Computed values

* Ga1 Mg3 Zn8 [No. 160]: r²SCAN color coordinate L* 93, CIELAB a* 0.00, b* -1, metric chroma C*ab 1
* As3 Cu1 Na3 [No. 12]: r²SCAN color coordinate L* 62, CIELAB a* 5, b* 0.00, metric chroma C*ab 5